DFT results

With r2SCAN, we obtain for triclinic GaSeS [P1] a compression modulus of 26 GPa.
Calculations on cubic Ta₂WMn [Fm3̄m] with GAM yield a compression modulus of 240 GPa.
Calculations on Ag2Fe2Rh8AlGa3 [I4/mmm] with PET-OMat-S (machine-learned potential) yield a compression modulus of 180 GPa.
Calculations on rhombohedral Co₂Pt₃Ni₂ [R3m] with EAM (force field) yield a compression modulus of 201 GPa.
With PET-OMat-S (machine-learned potential), we obtain for rhombohedral CsRb₂Au₃Sb₂ [R3̄m] a compression modulus of 15 GPa.
Calculations on monoclinic MgCdZn₃Te₅ [Cm] with PET-OMAD-S (machine-learned potential) yield a compression modulus of 43 GPa.
Calculations on orthorhombic RbNaCdSe₂ [Cccm] with SevenNet-0 (machine-learned potential) yield a compression modulus of 14 GPa.
Calculations on Ta4MoCr [P4/mmm] with PBEsol yield a compression modulus of 226 GPa.